Calculations on K2TiB2O6 (#166) with HSE06 yield a calculated minimum direct energy gap of 3.61 eV. Calculations on GaLu3C (#221) with r2SCAN yield a formation enthalpy of -0.64 eV/atom. Calculations on VKTe2 (#166) with PBE yield a maximum magnetic moment on an individual atom of 2.09 μB, a μ_0M_s of 0.19 T, an absolute spin polarisation at the Fermi level of 99 % and an energy of the lowest non-ferromagnetic order relative to the ferromagnetic state of 1 meV per magnetic atom. Calculations on AlV2C MAX phase (#194) with PBE yield a net spin moment of 0.00 μ_B/atom. Calculations on SbBO3 (Pna21) (compare: mixture) with PBEsol yield a V0 (PBEsol) of 13.53 A^3/atom and an energy of formation ΔEf (GGA-PBEsol) of -1.846 eV/atom. With r2SCAN, we obtain for Ni2LiSi (#225) a theoretical density of 6.13 g cm⁻³, a cohesive energy of 4.37 eV/atom and a DOS(EF) of 0.54 per eV per atom. Calculations on Co3La (#166) (j: 0.78, double counting: fixed, kelvin: 600) with PBEsol+DMFT at 600 K with J = 0.78 eV and a fixed double counting, paramagnetic yield a DMFT spectral gap in the paramagnetic state of 0.0 eV, a DMFT mass enhancement of 2.2, a Sommerfeld coefficient γ per formula unit from DMFT of 68.3 mJ/(mol K²), a maximum persistent local magnetic moment along one axis in the paramagnetic state (DMFT) of 0.8 μB and a largest equal-time local moment along one axis in DMFT of 1.58 μB. With r2SCAN, we obtain for TiLi2GeO5 (#2) a bulk elastic modulus of 100 GPa.